Calculated properties

4H-SiC, Ru_Si defect, 4H polytype, charge -1, spin 1/2, on the hexagonal site of Si, about Cs symmetry, nucleus: Si with 4 C at 1.86 to 1.90 Å, 3.09 Å from the atom with the most spin | HSE06 (remark: the isotropic part lacks core polarization) | ²⁹Si a_iso: -21.5 MHz | anisotropic ²⁹Si hyperfine constant b (A∥ = a + 2b): -1.37 MHz